* 4H-SiC, substitutional gallium impurity at the carbon site (GaC), on the 2b site with 4 Si neighbours at a mean 1.88 Å: r2SCAN with HSE06 band edges (remark: such peaks were too low in GaN; this method missed its lab check on levels) emission peak if radiative (hole capture at charge -1) 1.46 eV
* monoclinic ZrO2, substitutional lithium impurity at the zirconium site (LiZr): r2SCAN with HSE06 band edges (remark: a charge may not be stable; such peaks were too low in GaN) emission peak if radiative (electron capture at charge 0) 2.45 eV
* α-Al2O3 (#167), copper at an interstitial site (Cu_i): r2SCAN with HSE06 band edges (remark: a lower state may be missing; such peaks were too low in GaN) emission peak if radiative (electron capture at charge +2) 3.82 eV
* wurtzite CdS, substitutional tin impurity at the cadmium site (SnCd): r2SCAN+rVV10 with HSE06 band edges (remark: a charge may not be stable; such peaks were too low in GaN) emission peak if radiative (hole capture at charge +1) 0.64 eV